Simulation summary

H interstitial near the amorphous HfO2/amorphous Al2O3 interface (5.8 Å from interface 1 in a-HfO2, bonded to 1 O for q = +1 and to 3 Hf for q = -1) was studied in TASK (remark: one site in one model; shallow levels aren't counted; its depth differs with its charge), where its equilibrium charge state for E_F = E_VBM of a-HfO2 equals 1 e and its stable charge state at the CBM of amorphous HfO2 equals -1 e.